[N12] La2CrAl3 (P63/mmc), (10-10) surface, 14.8 Å film: net magnetic moment μ = 0.5 μB/atom
[MS1] Ir2Co2PbGeO12 (P31m): net magnetic moment μ = 0.0 μB/atom
[HSE06 hybrid DFT] FeCo3(10-10) surface (P-3m1), film thickness 4.2 Å: net magnetic moment μ = 2.2 μB/atom
[r2SCAN meta-GGA] CoNi2 (I41/amd), (001) surface, 5.2 Å film: net magnetic moment μ = 1.2 μB/atom